Computed values

crystal & case & functional & distance from the Li atom to its nearest neighbour, Se (charge +1) [Å] \\
\hline
rocksalt PbSe & Li interstitial defect ($\mathrm{Li_{i}}$) & HSE & 2.57 \\